Calculated properties

formula & space group & case & functional & remark & substitutional energy [eV] \\
\hline
Ta$_{10}$Ga$_{6}$C & P$\bar{3}$1m, #162 & substitutional lead impurity at the gallium site, 1 in 12 & PBEsol & - & 2.23 \\
Pd$_{2}$Sn & Pnma, #62 & substitutional indium impurity at the tin site, 1 in 8 & r²SCAN+SOC & doubtful: it includes the strain energy of another functional's geometry & -0.24 \\
ZrNbTe$_{4}$ & P$\bar{3}$m1, #164 & substitutional chromium impurity at the niobium site, 1 in 4 & BEEF-vdW & doubtful: it includes the strain energy of another functional's geometry & 0.62 \\
Pb$_{2}$TiNbO$_{6}$ & P4/mmm, #123 & substitutional tin impurity at the lead site, 1 in 8 & PBEsol & - & 0.30 \\
ordered GaTe$_{0.375}$Se$_{0.375}$S$_{0.25}$ & Cm, #8 & substitutional cadmium impurity at the gallium site (site 4 of 8), 1 in 16 & LDA & doubtful: it includes the strain energy of another functional's geometry & 0.66 \\
MoSi2-type Ti2Pd & I4/mmm & Re substituting for Pd, 1 in 9 & PET-OMat-S (machine-learned potential) & - & 0.47 \\
NiHfP$_{2}$ & P4/nmm, #129 & substitutional aluminum impurity at the nickel site, 1 in 8 & r²SCAN & doubtful & 0.66 \\
Cd$_{3}$Zn$_{4}$O$_{7}$ & Cm, #8 & substitutional manganese impurity at the zinc site (site 3 of 4), 1 in 12 & LDA & doubtful: it includes the strain energy of another functional's geometry & 0.16 \\
La$_{6}$P$_{5}$S & C2/m, #12 & substitutional hafnium impurity at the lanthanum site (site 2 of 2), 1 in 18 & PET-MAD-S 1.6 (machine-learned potential) & - & 1.78 \\
ordered MgSe$_{0.5}$Te$_{0.5}$ & R3m, #160 & substitutional bismuth impurity at the selenium site, 1 in 16 & HSE06 & - & 3.42 \\
CdI2 & P-3m1 & Cl substituting for I (site 2 of 5), 1 in 30 & PET-OMat-S+D3(BJ) (machine-learned potential) & - & -0.62 \\
MgYAu2 & P63/mmc & Ag substituting for Mg, 1 in 8 & r²SCAN & - & 0.72 \\